Simulation summary

[PBEsol on HSE06 bands+SOC] GaAlNP (Pmc2_1, no. 26), external pressure of 6 GPa: electron mobility at 300 K (mean over directions) = 731.2 cm²/(V s), hole mobility at 300 K (mean over directions) = 105.7 cm²/(V s)